Within SevenNet-0 (machine-learned potential), AgCrSeTe (R3m) (+3% biaxial strain parallel to (0001)) is found to have an energy relative to the unstrained cell of 9.680 meV/atom and a mean in-plane stress, positive in tension of 2.085 GPa. Within DFT-PBE, ordered Cd0.25Zn0.75S (P3m1) (uniaxial [0001] strain of +0.8%) is found to have an energy relative to the unstrained cell of 0.487 meV/atom and a uniaxial stress, positive in tension of 0.873 GPa.